Calculated properties

Zn4SeS3 [P-43m, cubic], Cr interstitial (Cr_i), chemically ordered alloy
functional: DD-RSH-CAM
remark: this charge state isn't settled
nearest-neighbour Cr–Se distance, charge state +2: 2.62 angstrom
nearest-neighbour Cr–S distance, charge state +1: 2.42 angstrom
nearest-neighbour Cr–S distance, charge state -1: 2.45 angstrom